With SCAN, we obtain for tetragonal CdPbAs<sub>2</sub> [#115] (at 2 GPa) (remark: doubtful) an electronic DOS in a window of about ±0.2 eV centered on the Fermi energy of 0.120 states/eV per atom. With DFT (PBE), we obtain for trigonal Ga<sub>2</sub>NP [#156] (at 5 GPa) an electronic DOS in a window of about ±0.2 eV centered on the Fermi energy of 0.077 states/eV per atom. With DFT (PBE), we obtain for MnAuAl4 [I422] (+1.5% uniaxial strain along [001]) an electronic DOS in a window of about ±0.2 eV centered on the Fermi energy of 0.428 states/eV per atom, a spin polarisation in the vicinity of the Fermi level of 9.82 %, a largest local magnetic moment (spin contribution) of 2.084 μB and a σ<sub>uniaxial</sub> (tensile > 0) of 1.105 GPa. With DFT (PBEsol), we obtain for monoclinic Al<sub>2</sub>B<sub>2</sub>N<sub>3</sub>As [#8] an electronic DOS in a window of about ±0.2 eV centered on the Fermi energy of 0.142 states/eV per atom. With DFT (PBEsol), we obtain for monoclinic NiBi<sub>2</sub> [#12] (-0.8% biaxial strain in the (001) plane) an electronic DOS in a window of about ±0.2 eV centered on the Fermi energy of 0.488 states/eV per atom. With DFT-LDA, we obtain for monoclinic ordered Hf<sub>0.5</sub>Ti<sub>0.5</sub>Se<sub>2</sub> [#12] an electronic DOS in a window of about ±0.2 eV centered on the Fermi energy of 0.208 states/eV per atom. With optB88-vdW, we obtain for orthorhombic SrHfNi₂Ga₂ [Imm2] (under 0.5 GPa pressure) an electronic DOS in a window of about ±0.2 eV centered on the Fermi energy of 0.686 states/eV per atom. With WC, we obtain for Nb3AlN4 [Pm-3m] an electronic DOS in a window of about ±0.2 eV centered on the Fermi energy of 0.533 states/eV per atom. With DFT (PBE), we obtain for AgGaSeTe [P3m1] (-1.6% uniaxial strain along [0001]) an electronic DOS in a window of about ±0.2 eV centered on the Fermi energy of 0.358 states/eV per atom and an average Fermi velocity of 6.293 10⁵ m/s. With DFT (PBE), we obtain for hexagonal Fe<sub>2</sub>CoNi [#187] an electronic DOS in a window of about ±0.2 eV centered on the Fermi energy of 1.398 states/eV per atom, an average Fermi velocity of 2.212 10⁵ m/s, a spin polarisation in the vicinity of the Fermi level of -7.34 % and a largest local magnetic moment (spin contribution) of 2.082 μB. Calculations on tetragonal La<sub>2</sub>MnAlO<sub>6</sub> [#123] (at 8 GPa) with vdW-DF-cx (remark: doubtful) yield an electronic DOS in a window of about ±0.2 eV centered on the Fermi energy of 0.207 states/eV per atom, a spin polarisation in the vicinity of the Fermi level of -46.75 % and a largest local magnetic moment (spin contribution) of 2.971 μB. Calculations on tetragonal TiVO<sub>4</sub> [#119] with r2SCAN meta-GGA yield an electronic DOS in a window of about ±0.2 eV centered on the Fermi energy of 0.546 states/eV per atom, a spin polarisation in the vicinity of the Fermi level of 99.99 % and a largest local magnetic moment (spin contribution) of 1.056 μB. Calculations on rhombohedral RuCoSi<sub>4</sub> [#166] (at 6 GPa) with DFT-LDA yield an electronic DOS in a window of about ±0.2 eV centered on the Fermi energy of 0.347 states/eV per atom. With r2SCAN meta-GGA, we obtain for Pb2TiTaO6 [P4/mmm] an electronic DOS in a window of about ±0.2 eV centered on the Fermi energy of 0.296 states/eV per atom. Calculations on TaVS5 [Pmm2] (+0.75% shear strain between [100] and [010]) with DFT-LDA yield an electronic DOS in a window of about ±0.2 eV centered on the Fermi energy of 0.309 states/eV per atom, an energy relative to the unstrained structure of 0.073 meV atom⁻¹ and a shear stress component of 0.137 GPa. Calculations on rhombohedral trinickel diselenide with DFT-LDA yield an electronic DOS in a window of about ±0.2 eV centered on the Fermi energy of 0.417 states/eV per atom. Calculations on tetragonal KIn<sub>2</sub>CP [#99] (-0.75% biaxial strain in the (110) plane) with PBEsol+SOC (remark: doubtful) yield an electronic DOS in a window of about ±0.2 eV centered on the Fermi energy of 0.167 states/eV per atom. With optB88-vdW, we obtain for a sheet of SnMoSe3Te an electronic DOS in a window of about ±0.2 eV centered on the Fermi energy of 0.409 states/eV per atom. Calculations on cubic BiTe (bismuth monotelluride) [#225] with LAK yield an electronic DOS in a window of about ±0.2 eV centered on the Fermi energy of 0.830 states/eV per atom. Calculations on orthorhombic ordered CuGa<sub>0.5</sub>Al<sub>1.5</sub> [#47] with DFT (PBEsol) yield an electronic DOS in a window of about ±0.2 eV centered on the Fermi energy of 0.332 states/eV per atom. Calculations on cubic Nb<sub>6</sub>PtAu [#200] (-2.4% biaxial strain in the (001) plane) with r2SCAN meta-GGA yield an electronic DOS in a window of about ±0.2 eV centered on the Fermi energy of 1.127 states/eV per atom, an energy relative to the unstrained structure of 30.43 meV atom⁻¹ and an average in-plane stress (σ<sub>xx</sub> + σ<sub>yy</sub>)/2 (tensile > 0) of -11.77 GPa. Calculations on a two-dimensional (2D) nanosheet of HfZrTaS<sub>6</sub> (+3% biaxial strain in its plane) with DFT (PBEsol) yield an electronic DOS in a window of about ±0.2 eV centered on the Fermi energy of 0.408 states/eV per atom. With DFT (PBE), we obtain for LiNiO2 [C2/m] (remark: doubtful) an electronic DOS in a window of about ±0.2 eV centered on the Fermi energy of 0.209 states/eV per atom and a spin polarisation in the vicinity of the Fermi level of 99.45 %. With r2SCAN meta-GGA, we obtain for trigonal VMoC [#156] (-0.5% biaxial strain in the (11-20) plane) an electronic DOS in a window of about ±0.2 eV centered on the Fermi energy of 0.466 states/eV per atom, an average Fermi velocity of 4.880 10⁵ m/s, an energy relative to the unstrained structure of 1.120 meV atom⁻¹ and an average in-plane stress (σ<sub>xx</sub> + σ<sub>yy</sub>)/2 (tensile > 0) of -2.923 GPa. Calculations on orthorhombic CuInSn<sub>2</sub>O<sub>6</sub> [#25] with DFT-LDA yield an electronic DOS in a window of about ±0.2 eV centered on the Fermi energy of 0.246 states/eV per atom, a largest local magnetic moment (spin contribution) of 0.000 μB and a spin polarisation in the vicinity of the Fermi level of -65.05 %. With DFT (PBEsol), we obtain for CuCdInO3 [P3m1] (at 15 GPa) an electronic DOS in a window of about ±0.2 eV centered on the Fermi energy of 0.277 states/eV per atom. With rSCAN, we obtain for hexagonal TiMoS<sub>4</sub> [#187] (-1.5% uniaxial strain along [1-100]) (remark: doubtful) an electronic DOS in a window of about ±0.2 eV centered on the Fermi energy of 0.130 states/eV per atom. Calculations on monoclinic TiNbMoSi<sub>6</sub> [#3] (+2.25% biaxial strain in the (001) plane, other dimensions held) with r2SCAN meta-GGA yield an electronic DOS in a window of about ±0.2 eV centered on the Fermi energy of 0.308 states/eV per atom and an average in-plane stress (σ<sub>xx</sub> + σ<sub>yy</sub>)/2 (tensile > 0) of 9.920 GPa. With PBE+D3, we obtain for Au3Cu3Sn2 [Pmm2] an electronic DOS in a window of about ±0.2 eV centered on the Fermi energy of 0.262 states/eV per atom. With DFT (PBEsol), we obtain for tetragonal V<sub>2</sub>FeAu [#123] (at 8 GPa) an electronic DOS in a window of about ±0.2 eV centered on the Fermi energy of 1.353 states/eV per atom, an average Fermi velocity of 2.533 10⁵ m/s, a spin polarisation in the vicinity of the Fermi level of 11.54 % and a largest local magnetic moment (spin contribution) of 0.961 μB. Measurements on NiO (Fm-3m) find an ordered moment of 1.77 μB (for Ni). With DFT (PBEsol), we obtain for zinc-blende NiO [F-43m] an electronic DOS in a window of about ±0.2 eV centered on the Fermi energy of 0.944 states/eV per atom, an average Fermi velocity of 2.678 10⁵ m/s, a spin polarisation in the vicinity of the Fermi level of -39.97 % and a largest local magnetic moment (spin contribution) of 1.341 μB. With GFN1-xTB (tight binding), we obtain for GeSi3C6 [Cm] (-1% biaxial strain in the (001) plane) (remark: doubtful: it relaxed to a cell whose proportions differ from the given one's by over 8%) an electronic DOS in a window of about ±0.2 eV centered on the Fermi energy of 0.365 states/eV per atom, an energy relative to the unstrained structure of 1.385 meV atom⁻¹ and an average in-plane stress (σ<sub>xx</sub> + σ<sub>yy</sub>)/2 (tensile > 0) of -2.583 GPa.